otherwise H-covered Si(001)-2×1, with its top three layers of Ge, reaction Cl* + H* → HCl(g) (recombinative desorption; both atoms leave one Ge atom) with both atoms from the first of two neighbouring top atoms that aren't dimerised (GeH-Cl and GeH-H), 2.36 nm² cell
functional: transition-state theory on RPBE//r²SCAN+rVV10
remark: r2SCAN+rVV10 missed its lab check on barriers
log10 k (k in s⁻¹) at 400 °C: 2.9
log10 k (k in s⁻¹) at 600 °C: 5.4
log10 k (k in s⁻¹) at 800 °C: 7.0
log10 k (k in s⁻¹) at 1000 °C: 8.1

Si(100)-(2×1), with one NH2 and one H on each dimer, and every NH2 on the same side of the row, etch step (*Si)2(*SiH)Si(NH2) + HF(g) + H2O(g) → (*Si)2SiF(NH2) + *SiH2 + H2O(g) (HF breaking the Si-Si dimer bond, with H2O as the proton's relay), 1.18 nm² cell
functional: transition-state theory on RPBE//r²SCAN+rVV10
remark: r2SCAN+rVV10 missed its lab check on barriers
log base 10 of the per-second reaction rate constant of the adsorbed species at 25 °C: -21.3
log base 10 of the per-second reaction rate constant of the adsorbed species at 250 °C: -6.9
log base 10 of the per-second reaction rate constant of the adsorbed species at 600 °C: 0.8

silanol-terminated SiO<sub>2</sub>(101) in the α-cristobalite structure, α<sub>OH</sub> = 4.9 OH/nm² (single silanols only), reaction O-SiHCl2* + H2O + H2O → O-SiHCl(OH)* + HCl + H2O (co-reactant's ligand exchange; following O-H* + SiHCl3 → O-SiHCl2* + HCl; the grafted Si is bonded to one O of the surface), 1.63 nm² cell
functional: transition-state theory on r²SCAN+rVV10
remark: this method missed its lab check on barriers; a higher saddle may lie on the way; the products lie above the transition state
log10[k(100 °C)/s⁻¹], starting from the adsorbed state: 4.6
log10[k(200 °C)/s⁻¹], starting from the adsorbed state: 6.2
log10[k(300 °C)/s⁻¹], starting from the adsorbed state: 7.1
log10[k(400 °C)/s⁻¹], starting from the adsorbed state: 7.8